Computed values

r²SCAN molecular dynamics run on Si(111), with one H on each top Si atom, then modified (H replaced by F: 5.2 per nm²), recoil ejection of SiF from the surface, kick along the outward normal to the group SiF as a whole, which has 3 Si-Si bonds to the surface and whose Si lies 1.62 Å below the highest atom, 1.15 nm² cell at 0 K, one trajectory after a recoil of 7.459 eV finished: net restoring force F acting on the recoiling SiF at 146.8 fs = 0.31 eV/Å